r2SCAN gives YNi2O4 in I41/a (remark: the magnetic order is undecided) a maximum on-site magnetic moment of 0.48 μ_B, a magnetic polarization J of 0.16 T, a magnitude of the spin polarization at the Fermi level of 100 % and an energetic preference for ferromagnetism over the lowest-lying alternative ordering of 1 meV per magnetic atom.
HSEsol gives K2CuAuCl6 in C2/m a ΔHf of -1.16 eV atom⁻¹.
r2SCAN gives Zr6Fe14Co8Zn in R3m an average volume per atom of 13.7 A^3/atom.
r2SCAN predicts that CsCrO2 in I-42d has a maximum on-site magnetic moment of 2.34 μ_B, a magnetic polarization J of 0.48 T and an energetic preference for ferromagnetism over the lowest-lying alternative ordering of 45 meV per magnetic atom.
r2SCAN gives LaNbReO6 in C2/m a D_calc of 6.97 g cm⁻³, an energy relative to competing phases of 86 meV/atom and an energy of cohesion of 6.63 eV atom⁻¹.
r2SCAN predicts that NiAs-type chromium(II) selenide in P6_3/mmc has a current spin polarization P (maximized over direction) of 0.0 %, a largest altermagnetic splitting between spin-up and spin-down bands of 0.00 eV, a mean altermagnetic band splitting of 0.000 eV and an energy of the lowest non-altermagnetic order relative to the lowest altermagnetic order of -218.5 meV per magnetic atom.
PBE gives Cu3Au-type Ni3Sn a ΔHf of -0.17 eV atom⁻¹. Measurements on Ni3Sn (LT, P63/mmc) find a formation enthalpy of -93.8 kJ/mol (298 K).
r2SCAN gives potassium ruthenate in P-62m a D_calc of 3.69 g cm⁻³ and an energy of cohesion of 4.24 eV atom⁻¹.